First-principles data

LAK on r2SCAN geometries predicts that an O atom (bonded to 4 Zn at 1.96 to 2.03 Å) (the lower in coupling of 2 such) in a-Ga-Zn-O (cation ratio Ga:Zn = 1:5) (quenched, defect-free, sample ID 3) (remark: such values missed their lab check; a learned potential made the glass) has a ¹⁷O QCC (C_Q) of -1.05 MHz.
LAK on r2SCAN geometries gives an O atom (bonded to 2 In and 1 Ga at 1.90 to 2.11 Å) in a-In-Ga-O (cation ratio In:Ga = 2:1) (quenched, defect-free, sample ID 6) (remark: such values missed their lab check; a learned potential made the glass) a ¹⁷O QCC (C_Q) of 3.54 MHz.
LAK on r2SCAN geometries predicts that an O atom (bonded to 1 In and 2 Ga; 2.55 Å from the defect) at an O vacancy holding one H (charge -1; as H on metal; the missing O was bonded to 3 Ga; nearest metals Ga at 1.6 Å, Ga at 2.1 Å, Ga at 2.9 Å, In at 3.1 Å and In at 3.4 Å) in a-In-Ga-O (cation ratio In:Ga = 1:2) (remark: such values missed their lab check; a learned potential made the glass; metals trap two of the electrons, and in HSE06 such forms are almost never as stable as charge +1; includes a lasting rearrangement of the glass) has a ¹⁷O QCC (C_Q) of 5.23 MHz.
HSE06 on r2SCAN geometries gives an O atom (bonded to 2 In and 1 Ga; to 1 In and 2 Ga without the defect; 2.51 Å from the defect) at an O vacancy with one H 3.0 Å away (charge +1; as H on metal; the missing O was bonded to 2 In and 2 Ga; the metals nearest to the vacant site are In at 2.2 Å, Ga at 2.4 Å, Ga at 2.4 Å, In at 2.8 Å and Ga at 3.4 Å) in amorphous In-Ga oxide (In:Ga = 1:1) (remark: such values missed their lab check; a learned potential made the glass) a ¹⁷O QCC (C_Q) of 4.57 MHz.
LAK on r2SCAN geometries predicts that an O atom (bonded to 3 Ga; 3.43 Å from the defect) at interstitial H (charge -1; as a hydroxyl; nearest metals Zn at 2.5 Å, Ga at 2.5 Å, Ga at 2.5 Å, Ga at 2.6 Å and Ga at 2.8 Å) in a-Ga-Zn-O (cation ratio Ga:Zn = 5:1) (remark: such values missed their lab check; a learned potential made the glass; metals trap two of the electrons; includes a lasting rearrangement of the glass) has a ¹⁷O QCC (C_Q) of 4.48 MHz.
DFT (r2SCAN) gives an O atom (bonded to 3 Ga; 1.82 Å from the defect) at an O vacancy (charge +2; the missing O was bonded to 3 Ga; nearest metals Ga at 1.7 Å, Ga at 2.1 Å, Ga at 2.8 Å, Ga at 3.1 Å and Ga at 3.6 Å) in amorphous form of Ga2O3 (remark: such values missed their lab check; a learned potential made the glass; includes a lasting rearrangement of the glass) a ¹⁷O QCC (C_Q) of 6.73 MHz and an asymmetry parameter of the nuclear quadrupole interaction of 0.38.
HSE06 on r2SCAN geometries gives an O atom (bonded to 2 In and 1 Ga; 2.88 Å from the defect) at an O vacancy holding two H (charge 0; as two H on metals; the missing O was bonded to 1 In and 2 Ga; nearest metals Ga at 2.0 Å, In at 2.1 Å, Ga at 2.5 Å, In at 3.0 Å and Ga at 3.4 Å) in amorphous In-Ga-Zn-O (In:Ga:Zn = 2:3:1) (remark: such values missed their lab check; a learned potential made the glass) a ¹⁷O QCC (C_Q) of 5.35 MHz.
LAK on r2SCAN geometries predicts that an O atom (bonded to 2 In, 1 Ga and 1 Zn; 3.67 Å from the defect) at an O vacancy with one H 2.9 Å away (charge -1; as H on metal; the missing O was bonded to 2 In, 1 Ga and 1 Zn; the metals nearest to the vacant site are In at 1.4 Å, Ga at 1.7 Å, In at 2.5 Å, Zn at 2.5 Å and In at 3.6 Å) in amorphous In-Ga-Zn oxide (In:Ga:Zn = 3:1:1) (remark: such values missed their lab check; a learned potential made the glass; metals trap two of the electrons, and in HSE06 such forms are almost never as stable as charge +1) has a ¹⁷O QCC (C_Q) of 1.36 MHz.
LAK on r2SCAN geometries predicts that an O atom (bonded to 2 In and 2 Ga at 1.83 to 2.36 Å) in a-In-Ga-O (cation ratio In:Ga = 1:5) (quenched, defect-free, sample ID 3) (remark: such values missed their lab check; a learned potential made the glass) has a ¹⁷O QCC (C_Q) of -3.55 MHz.
DFT (r2SCAN) predicts that an O atom (bonded to 2 In, 1 Ga and 1 Zn; 3.48 Å from the defect) at an O vacancy with one H 4.4 Å away (charge +1; as H on metal; the missing O was bonded to 2 Ga and 1 Zn; the metals nearest to the vacant site are Ga at 1.8 Å, Ga at 2.0 Å, Zn at 2.7 Å, Zn at 2.9 Å and Zn at 3.2 Å) in amorphous InGaZnO4 (cooled at 3 K/ps) (remark: such values missed their lab check; a learned potential made the glass; the sign means little, as η is near 1) has a ¹⁷O QCC (C_Q) of 2.14 MHz and an asymmetry parameter of the nuclear quadrupole interaction of 1.
HSE06 on r2SCAN geometries predicts that an O atom (bonded to 2 Ga and 1 Zn; 2.70 Å from the defect) at interstitial H (charge -1; as H on metal; nearest metals Ga at 1.7 Å, Ga at 1.9 Å, Ga at 2.8 Å, Ga at 2.9 Å and In at 3.3 Å) in amorphous In-Ga-Zn-O (In:Ga:Zn = 3:2:1) (remark: such values missed their lab check; a learned potential made the glass; usually not the lowest form at this charge) has a ¹⁷O QCC (C_Q) of 5.79 MHz.
HSE06 on r2SCAN geometries predicts that an O atom (bonded to 1 In and 3 Zn; 2.45 Å from the defect) at an O vacancy with one H 3.0 Å away (charge -1; as H on metal; the missing O was bonded to 1 In and 3 Zn; the metals nearest to the vacant site are Zn at 1.4 Å, Zn at 1.5 Å, In at 2.1 Å, Zn at 2.5 Å and Zn at 3.2 Å) in a-In-Zn-O (cation ratio In:Zn = 1:3) (remark: such values missed their lab check; a learned potential made the glass; it may ionize in a larger cell; metals trap two of the electrons, and in HSE06 such forms are almost never as stable as charge +1) has a ¹⁷O QCC (C_Q) of -3.12 MHz.
LAK on r2SCAN geometries gives an O atom (bonded to 2 In and 2 Zn; 2.93 Å from the defect) at an O vacancy (charge +2; the missing O was bonded to 3 In and 1 Zn; nearest metals Zn at 2.4 Å, In at 2.4 Å, In at 2.5 Å, In at 2.7 Å and In at 2.9 Å) in amorphous In-Ga-Zn-O (In:Ga:Zn = 1:3:6) (remark: such values missed their lab check; a learned potential made the glass; includes a lasting rearrangement of the glass; the sign means little, as η is near 1) a ¹⁷O QCC (C_Q) of -4.07 MHz.
LAK on r2SCAN geometries predicts that an O atom (bonded to 1 In, 2 Ga and 1 Zn; 2.54 Å from the defect) at interstitial H (charge +1; as a hydroxyl; nearest metals Zn at 2.3 Å, In at 2.4 Å, Ga at 2.6 Å, In at 2.6 Å and Ga at 2.8 Å) in amorphous In-Ga-Zn-O (In:Ga:Zn = 1:2:1) (remark: such values missed their lab check; a learned potential made the glass) has a ¹⁷O QCC (C_Q) of 1.96 MHz.
LAK on r2SCAN geometries predicts that an O atom (bonded to 2 Ga and 1 Zn; to 2 Ga and 2 Zn without the defect; 3.00 Å from the defect) at interstitial H (charge -1; as H on metal; nearest metals Zn at 1.6 Å, Zn at 2.0 Å, Zn at 2.4 Å, Ga at 2.5 Å and Ga at 2.9 Å) in a-Ga-Zn-O (cation ratio Ga:Zn = 1:2) (remark: such values missed their lab check; a learned potential made the glass; usually not the lowest form at this charge; includes a lasting rearrangement of the glass) has a ¹⁷O QCC (C_Q) of 4.71 MHz.
HSE06 on r2SCAN geometries predicts that an O atom (bonded to 4 In; 2.74 Å from the defect) at an O vacancy holding one H (charge +1; as H on metal; the missing O was bonded to 3 In and 1 Zn; nearest metals In at 2.1 Å, In at 2.2 Å, In at 2.6 Å, Zn at 3.3 Å and In at 3.4 Å) in a-In-Zn-O (cation ratio In:Zn = 5:1) (remark: such values missed their lab check; a learned potential made the glass) has a ¹⁷O QCC (C_Q) of -2.09 MHz.